L10 iron platinum (space group P4/mmm), under biaxial strain of +1.5% in the (001) plane by PBEsol => calculated band gap 0.00 eV
Pb3GeSSe2Te, ultrathin sheet, +1.5% uniaxial strain along the shortest lattice vector, other dimensions fixed by HSEsol => calculated band gap 1.50 eV
WVO4 (space group P-421m) by PBE => calculated band gap 0.00 eV
antifluorite sodium monosulfide by HSE06@PBE => calculated band gap 3.39 eV